crystal; space group; theory; specific surface energy [J m-2]
BaMg₆Ag₄ (11-20); P-6m2; r2SCAN; 0.7
Ca₁₆Ge₁₅SiO₄₈ (10-1); P-1; r2SCAN; 1.3